{"formula": "CaNiPt2", "sg": "R-3m", "xc": "r2SCAN", "C11 [GPa]": 257, "C12 [GPa]": 110, "C13 [GPa]": 89.0, "C33 [GPa]": 252, "C44 [GPa]": 57.6, "C14 [GPa]": 9.3}
{"formula": "Yb2O2(SO4)", "sg": "C2/c", "xc": "HSE06", "computed energy band gap [eV]": 4.3}
{"formula": "Pd(O2)F2", "sg": "P-1", "xc": "r2SCAN", "electronic band gap at the r2SCAN level without SOC [eV]": 1.19}
{"formula": "CaAg2NiF6", "sg": "Pmmn", "xc": "r2SCAN+U", "ρ [g/cc]": 4.88}
{"formula": "Sr3B6O11(OH)2", "sg": "P-1", "xc": "r2SCAN", "m_e* at 14° from the (010) plane normal [mₑ]": 0.59, "electron effective mass at 30° from the normal to the bc plane [mₑ]": 0.61, "m_e* (10° from [10−1]) [mₑ]": 0.70}
{"formula": "Ti8O2N3", "sg": "C2/m", "xc": "r2SCAN", "absorption cross section per particle volume (C_abs/V) for a small sphere immersed in water, 400 to 700 nm [μm²/μm³]": 16, "absorption cross section per particle volume (C_abs/V) for a small sphere immersed in water, 700 to 1350 nm [μm²/μm³]": 4.4}
{"formula": "Sc2Rh5Sb", "sg": "Pbam", "xc": "r2SCAN", "absorption cross section per particle volume (C_abs/V) for a small sphere immersed in water, 400 to 700 nm [μm²/μm³]": 11, "absorption cross section per particle volume (C_abs/V) for a small sphere immersed in water, 700 to 1350 nm [μm²/μm³]": 4.2}
{"formula": "Sr2PdAu4Ge3", "sg": "P-4m2", "xc": "r2SCAN", "Sr 4d projected DOS at the Fermi level (states/eV per Sr atom)": 0.36, "Pd 4d projected DOS at the Fermi level (states/eV per Pd atom)": 0.38, "Au 5d projected DOS at the Fermi level (states/eV per Au atom)": 0.14, "Ge 4s projected DOS at the Fermi level (states/eV per Ge atom)": 0.055, "Ge 4p projected DOS at the Fermi level (states/eV per Ge atom)": 0.64}
{"formula": "ordered SrHf0.5Zr0.5As2", "sg": "P2/m", "xc": "r2SCAN", "average QTAIM charge of Sr [e]": 1.39, "average QTAIM charge of Hf [e]": 1.89, "average QTAIM charge of Zr [e]": 1.85, "average QTAIM charge of As [e]": -1.63}
{"formula": "Pd4CuAgAu2", "sg": "P4/mmm", "xc": "r2SCAN", "maximum ρλ over the transport axes [×10⁻¹⁶ Ω m²]": 11.9}
{"formula": "Ca3Cu2Ga2", "sg": "Pbcm", "xc": "r2SCAN", "E_form [eV per atom]": -0.4}
{"formula": "AlGe", "sg": "Cmc2_1", "xc": "r2SCAN", "absorption cross section per particle volume (C_abs/V) for a small sphere immersed in water, 400 to 700 nm [μm²/μm³]": 9.2, "absorption cross section per particle volume (C_abs/V) for a small sphere immersed in water, 700 to 1350 nm [μm²/μm³]": 1.2}
{"formula": "Ir7Sn4B3", "sg": "P6_3/m", "xc": "r2SCAN", "DOS at the Fermi level (SOC included) [per eV per atom]": 0.41}
{"formula": "Sr2MnPd4Ge3", "sg": "P-4m2", "xc": "r2SCAN", "free-carrier plasma frequency [eV]": 3.23, "rms Fermi velocity ⟨v_F²⟩^(1/2) [×10⁵ m/s]": 4.34, "resistivity–mean free path product (ρλ) [×10⁻¹⁶ Ω m²]": 21.6, "lowest plasma frequency ω_p [eV]": 1.79, "ħω_p (max) [eV]": 3.75, "ρλ product along the best axis [×10⁻¹⁶ Ω m²]": 16.3}
{"formula": "MgCuBi", "sg": "P6_3mc", "xc": "r2SCAN", "average volume of magnesium atoms by Bader partitioning [Å³]": 7.2, "average volume of copper atoms by Bader partitioning [Å³]": 19.9, "average volume of bismuth atoms by Bader partitioning [Å³]": 36.9}
{"formula": "calcite-type InBO3", "sg": "R-3c", "xc": "GW (G0W0@r2SCAN)", "computed energy band gap [eV]": 5.6, "lab value": "band gap 5.3 eV (calcite type, powder)"}